| Crystal | Symmetry | System | Method | Distance between Te and its nearest neighbor Al in the +1 charge state [Å] | Displacement of Te from the lattice site in charge state +1 [Å] |
|---|---|---|---|---|---|
| ordered AlSb0.5As0.5 | P-4m2 | Te_Sb, an ordered alloy | hybrid DFT (HSE06) | 2.71 | 0.00 |